We ran r2SCAN+rVV10 on a (010) slab of Cr1 F4 Na2 (P2₁/c) (slab thickness = 18.7 Å) and found that its EA is 1.01 eV. We ran HSE on a (001) slab of Br4 Cl2 Re1 Tl2 (C2/m) (slab thickness = 5.9 Å) (remark: not the ground state) and found that its EA is 4.23 eV. We ran HISS on a film, in (100) orientation, of Al2 B1 P3 (with a thickness of about 7 Å, orientation given in the ordered crystal's own axes) and found that its EA is 4.47 eV. When a (010) slab of Ba2 Ca1 F6 (Immm) (slab thickness = 8.9 Å) is calculated with r²SCAN, the EA is 3.17 eV.